First-principles data

- monoclinic Rb4ZnCdPbSn (Cm): r²SCAN hole effective mass (harmonic mean over directions) 0.994 mₑ
- monoclinic Al2Ga2Se3STe2 (Cm), 1/1 SL: GGA-PBEsol hole effective mass (harmonic mean over directions) 0.446 mₑ
- tetragonal ordered ZnSe0.5S0.5 (P-4m2), 3/3 SL: r²SCAN hole effective mass (harmonic mean over directions) 0.388 mₑ
- monoclinic PNBrCl (Cm), 2/2 SL: PBEsol+D3(BJ) hole effective mass (harmonic mean over directions) 3.791 mₑ
- monoclinic ordered Hf0.5Zr0.5O2 (Pm), 1/1 SL: HSE06 (remark: doubtful) hole effective mass (harmonic mean over directions) 2.703 mₑ
- tetragonal ZrTiGe2O8 (I-4m2), 1/1 SL: TM (remark: doubtful) hole effective mass (harmonic mean over directions) 2.230 mₑ
- trigonal YAgTe2 (P-3m1): SCAN hole effective mass (harmonic mean over directions) 0.248 mₑ
- monoclinic ScInNb2O8 (P2), 1/1 SL: GGA-PBEsol (remark: doubtful) hole effective mass (harmonic mean over directions) 2.221 mₑ
- cubic MgZnC (F-43m), 1/1 SL: r²SCAN hole effective mass (harmonic mean over directions) 0.221 mₑ, isotropic shear modulus μ (Hill approximation) 82.09 GPa, Young's modulus (Voigt–Reuss–Hill average) 200.9 GPa, highest phonon frequency at q = 0 for the cell used in the calculation 431.3 cm-1, Poisson's ratio (Hill) 0.224, isotropic aggregate V_P 7.026 km/s
- trigonal ZnCdC2N4 (P-3m1), 3/3 SL: rVV10 (remark: doubtful) hole effective mass (harmonic mean over directions) 0.748 mₑ
- monoclinic LiHg2InSe2S2 (C2), 1/1 SL: LDA hole effective mass (harmonic mean over directions) 0.196 mₑ
- TiSnS4 (P2221), 2 + 2 superlattice: r²SCAN (remark: doubtful) hole effective mass (harmonic mean over directions) 2.525 mₑ
- hexagonal YAuO2 (P6_3/mmc): r²SCAN (remark: doubtful) hole effective mass (harmonic mean over directions) 0.854 mₑ
- Ca2SiGeO6 (R-3m), 2 + 2 superlattice: SCAN hole effective mass (harmonic mean over directions) 0.916 mₑ
- Rb2MnBr2Cl2 (Cmm2), 2 + 2 superlattice: GGA-PBEsol (remark: not the ground state; doubtful) hole effective mass (harmonic mean over directions) 0.520 mₑ
- rhombohedral Sr2BiBr (R-3m): mBEEF hole effective mass (harmonic mean over directions) 0.458 mₑ
- tetragonal BaLi2O2 (I4_1/amd): GGA-PBEsol hole effective mass (harmonic mean over directions) 1.079 mₑ
- monoclinic Ag4Si2TeSSe4 (Cm), 1/1 SL: r²SCAN (remark: doubtful) hole effective mass (harmonic mean over directions) 0.883 mₑ
- 3C-silicon carbide: GGA-PBEsol hole effective mass (harmonic mean over directions) 0.492 mₑ [expt.: hole mass = 0.45 m_e (3C)]
- tetragonal indium(III) phosphide (P4_2/mnm): r²SCAN hole effective mass (harmonic mean over directions) 0.241 mₑ [expt.: InP (F-43m): hole mass = 0.4 m_e (298 K)]
- monoclinic K4Sn2Ge2As2SbP (Pm), 2/2 SL: GGA-PBEsol (remark: doubtful: the gap is so narrow that the bands may be inverted) hole effective mass (harmonic mean over directions) 0.388 mₑ
- monoclinic Cs2LaScCd2S6 (C2/m), 1/1 SL: AM05 hole effective mass (harmonic mean over directions) 1.222 mₑ
- trigonal SnSeS (P3m1), 2/2 SL: r2SCAN+D3(BJ) hole effective mass (harmonic mean over directions) 0.937 mₑ
- monoclinic Ba2LiCuAs2 (C2/m), 1/1 SL: LDA hole effective mass (harmonic mean over directions) 0.344 mₑ